DFT results

The band of the rock of GeH3 bonded to Ge (4 modes per cell) at the reacting site after the step Ge2H6(g) → GeH3* + GeH3* (at the two atoms of one dimer (bare Ge and bare Ge)) on Si(001)-2×1 with all other surface sites capped by H (2.4 nm² cell) was studied in r2SCAN+rVV10 (remark: not checked against measurements; this method's intensities are noisy on Si and Ge, and weak ones by twofold or more; the product may have lower forms), where its infrared intensity (per cell, field normal to the surface) equals 1.4 km/mol.